Calculated properties

| Crystal | Space group | System | Theory | Energy relative to the Imm2 ordering with 17% unlike pairs [meV per atom] |
|---|---|---|---|---|
| NbP2Ta | Imm2 | Imm2-ordered, unlike-pair fraction 33% | r2SCAN | -0.511 |